First-principles data

(010) Al$_3$Cu$_2$ surface in C2/m, 4.4 Å slab by GGA-PBEsol → electronic DOS in a window of about ±0.2 eV centered on the Fermi energy 0.409 states/eV per atom
(010) Ge$_2$Pt surface in Pnnm, 6.2 Å slab by GGA-PBE → electronic DOS in a window of about ±0.2 eV centered on the Fermi energy 0.519 states/eV per atom
CoAl in C2/m, (001) surface, 7.8 Å film by r2SCAN meta-GGA → electronic DOS in a window of about ±0.2 eV centered on the Fermi energy 0.488 states/eV per atom, near-E$_F$ spin polarization -3.97 %, maximum local spin moment 1.459 μ_B
NbRh in P4/mmm, (110) surface, 6.0 Å film by r2SCAN meta-GGA → electronic DOS in a window of about ±0.2 eV centered on the Fermi energy 1.004 states/eV per atom
(110) rocksalt HNi surface, 5.3 Å slab by revPBE (remark: doubtful) → electronic DOS in a window of about ±0.2 eV centered on the Fermi energy 0.669 states/eV per atom
CaINiP in R3m, 2D sheet, number of layers: 2 by GGA-PBE → electronic DOS in a window of about ±0.2 eV centered on the Fermi energy 0.802 states/eV per atom, near-E$_F$ spin polarization 10.00 %, maximum local spin moment 0.274 μ_B
CuO$_2$Sn in P4mm, 2D sheet, number of layers: 3 by DFT-LDA (remark: doubtful) → electronic DOS in a window of about ±0.2 eV centered on the Fermi energy 0.304 states/eV per atom
(110) Al$_4$CuPt surface in Cmme, 6.6 Å slab by GGA-PBE → electronic DOS in a window of about ±0.2 eV centered on the Fermi energy 0.376 states/eV per atom
(110) Ba$_3$Sr surface in Fm$\bar{3}$m, 13.7 Å slab by PBE+D3(BJ) → electronic DOS in a window of about ±0.2 eV centered on the Fermi energy 1.413 states/eV per atom
(10$\bar{1}$0) MoN surface in P6$_3$/mmc, 4.9 Å slab by GGA-PBE → electronic DOS in a window of about ±0.2 eV centered on the Fermi energy 0.508 states/eV per atom
(100) CaN$_2$ surface in I4/mmm, 5.3 Å slab by r2SCAN meta-GGA → electronic DOS in a window of about ±0.2 eV centered on the Fermi energy 0.608 states/eV per atom
(110) B$_2$Co$_3$Fe surface in Fmm2, 5.5 Å slab by GGA-PBE → electronic DOS in a window of about ±0.2 eV centered on the Fermi energy 0.908 states/eV per atom, near-E$_F$ spin polarization -54.03 %, maximum local spin moment 2.517 μ_B